wurtzite ZnO with Cd on 8.33% of the cation sites, (0001) film at -1% biaxial strain, one quasi-random Zn44Cd4O48 cell, single domain
functional: r²SCAN+rVV10
piezoelectric tensor component e33 at fixed internal coordinates: -0.70 C/m2
internal-strain term of e33: 1.94 C/m2
elastic constant C33 without internal-strain relaxation: 319 GPa